Computed values

O1-nickel(IV) oxide, +1.5% biaxial strain in the (0001) plane by PET-OMAD-S+D3(BJ) (machine-learned potential) => V/N 9.7 Å^3/atom
InPO3 in R3m, #160, +1.5% uniaxial strain along [11-20], other dimensions held by LDA => computed direct band gap 0.909 eV